DFT results

Calculations on the $\mathrm{Al_{Si}}$ defect (5-fold site) in Y$_{2}$NbIr$_{4}$Si$_{3}$ (No. 115) (1 out of 12) with DFT-PBEsol yield a density of states within about 0.4 eV of the Fermi level of 0.562 states/eV per atom.

With r²SCAN+SOC, we obtain for the $\mathrm{Bi_{Cu}}$ defect in Sr$_{2}$CuO$_{3}$ (No. 71) (1 out of 5) (remark: doubtful: the average over energy may be far from the value at the Fermi level itself, and can even change the other way) a density of states within about 0.4 eV of the Fermi level of 0.149 states/eV per atom.

Calculations on MgGa$_{2}$Te$_{4}$ (No. 121) with DFT-PBEsol yield an elastic constant C13 of 20.49 GPa, an elastic constant C33 of 36.20 GPa, an elastic constant C44 of 15.77 GPa, a Poisson's ratio (Hill average) of 0.296, a longitudinal speed of sound in a polycrystal of 3.137 km/s and a transverse speed of sound in a polycrystal of 1.689 km/s.

With r²SCAN+D3(BJ), we obtain for the (100) surface of Hg4ZnSe2Te3 (Imm2) (8.9 Å film) (remark: doubtful: it includes the strain energy of another functional's geometry) a surface energy of 0.27 J/m².

With DFT-HSE06, we obtain for the (110) surface of thortveitite-type Ca2As2O7 (C2/m) (11.1 Å film) (remark: doubtful: the cells may differ in a second way, such as a distortion that only some of them made, so their differences needn't come from the stated change) a surface energy of 0.51 J/m².

Calculations on Ta6WMo5 (C2/m) with DFT-PBEsol yield a lattice constant a of 7.831 Å, a lattice constant b of 13.56 Å and a lattice constant c of 4.524 Å.

With r²SCAN+SOC, we obtain for the neutral $\mathrm{H_{i}}$ defect in In$_{4}$NP$_{2}$As (No. 25) (32 atoms per supercell) a density of states within about 0.4 eV of the Fermi level of 0.117 states/eV per atom.

With DFT-r2SCAN, we obtain for As substituting for Se (next to 1 Mo and 2 Ti) in a sheet of TiMoSe4 (6.25% As) a work function of 5.61 eV.

Calculations on the neutral $\mathrm{Si_{Ge}}$ defect (next to 3 Ge and 1 Si) in SiGe (No. 44) (32-site supercell, μ_Si at the Si-rich limit) with DFT (LDA) yield a formation energy of 0.05 eV.

Calculations on a neutral Ga-on-Al antisite (site 1 of 4) in InGa3Al4P8 (R3m) (48-atom cell, from the pure elements) with DFT-HSE06 (remark: doubtful: it includes the strain energy of another functional's geometry) yield a formation energy of 0.46 eV.

With DFT-PBEsol, we obtain for the neutral $\mathrm{In_{P}}$ defect in InBPAs (No. 25) (32 atoms per supercell) a density of states within about 0.4 eV of the Fermi level of 0.208 states/eV per atom.

With DFT-r2SCAN, we obtain for the (10$\bar{1}$1) facet of Y$_{3}$Se$_{2}$ (No. 167) (5.7 Å slab) a work function of 2.95 eV.

Calculations on the $\mathrm{Cu_{Pt}}$ defect in Y$_{4}$PtAl$_{3}$ (No. 25) (1 out of 4) with DFT-HSE06 yield a substitution energy of 2.39 eV.

Calculations on BGe$_{5}$N$_{8}$ (No. 1) (widely separated impurity pair) with DFT-HSE06 (remark: doubtful: the moment doesn't fit the electron count, so bands are partly filled on this k-mesh) yield a computed widest gap near the Fermi level of 2.926 eV, a computed gap between filled and empty levels of 0.000 eV, a net spin moment of the cell of 1 μB and a largest spin moment on one atom of 0.519 μB.

With DFT-PBEsol, we obtain for CoNi2CuAl4 (P4mm) a lattice constant a of 2.875 Å and a lattice constant c of 11.51 Å.

With DFT (LDA), we obtain for Cl substituting for Se (site 3 of 4) in SiSe2 (P21/c) (1 in 32) a computed gap between filled and empty levels of 0.504 eV.

Calculations on the $\mathrm{As_{S}}$ defect (site 1 of 2) in Cu$_{2}$CdSiS$_{3}$Te (No. 8) (1 out of 12) with DFT-r2SCAN yield a lattice constant a of 8.049 Å, a lattice constant b of 7.888 Å, a lattice constant c of 6.622 Å, a mean distance from the doped site to its 4 nearest neighbours of 2.387 Å and a change in volume per atom of 0.978 %.

Calculations on HgAsP (No. 156) with DFT-PBEsol yield a volume of 23.1 Å³ per atom.

With MACE-MPA-0 (machine-learned potential), we obtain for Pd4Pt4SiGe3 (I4mm) a highest zone-centre vibration of the computed cell of 391.9 cm⁻¹ and an energy of mixing from PdPtGe and PdPtSi in the P4/nmm structure of 0.563 meV/atom.

With DD-RSH-CAM, we obtain for the $\mathrm{B_{Al}}$ defect (site 2 of 3) in InAl$_{3}$P$_{4}$ (No. 6) (1 out of 12) a computed widest gap near the Fermi level of 2.235 eV and a computed gap between filled and empty levels of 2.235 eV.

With DFT-r2SCAN, we obtain for the (001) surface of SrNbO3 (Pnma) (11.3 Å film) a density of states within about 0.2 eV of the Fermi level of 0.408 states/eV per atom.

Calculations on the (100) facet of TaCoNi$_{2}$ (No. 119) (7.2 Å slab) with DFT-r2SCAN yield a work function of 4.52 eV.

Calculations on a neutral Te vacancy (site 1 of 4) in MgCd7Te8 (Fmm2) (32-atom cell, from the pure elements) with PET-OMat-S (machine-learned potential) yield a formation energy of 2.49 eV.

Calculations on Sr$_{2}$CN$_{2}$F$_{2}$ (No. 164) with r²SCAN+D4 yield an electron effective mass of 0.61 electron masses.

With DFT (LDA), we obtain for the $\mathrm{N_{C}}$ defect in Y$_{2}$CS (No. 194) (1 out of 8) (remark: doubtful: it includes the strain energy of another functional's geometry) a substitution energy of -3.78 eV.

Calculations on the (100) facet of Na$_{2}$PtSe$_{2}$ (No. 36) (3.7 Å slab) with DFT-PBEsol yield a surface energy of 0.63 J/m².

With optB88-vdW, we obtain for the (100) facet of Sc$_{5}$SiSe$_{4}$ (No. 87) (12.8 Å slab) a density of states within about 0.2 eV of the Fermi level of 0.603 states/eV per atom.

With HSE12s, we obtain for the (001) facet of V$_{4}$W$_{5}$ (No. 12) (13.0 Å slab) a density of states within about 0.2 eV of the Fermi level of 0.583 states/eV per atom.

Calculations on the (110) surface of Ca3Mg4La (P4/mmm) (8.3 Å film) with DFT-HSE06 (remark: doubtful: it includes the strain energy of another functional's geometry) yield a surface energy of 0.65 J/m².

Calculations on HfZr$_{4}$NbN$_{6}$ (No. 156) with DFT (LDA) yield a density of states within about 0.4 eV of the Fermi level of 0.345 states/eV per atom.

Calculations on the $\mathrm{Ga_{Ge}}$ defect (site 3 of 4) in SnGe$_{2}$Si$_{4}$ (No. 1) (1 out of 8) with DFT (LDA) yield a density of states within about 0.4 eV of the Fermi level of 0.096 states/eV per atom.

Calculations on Ta$_{3}$WCr$_{8}$ (No. 156) with r²SCAN+SOC yield a density of states within about 0.4 eV of the Fermi level of 0.996 states/eV per atom.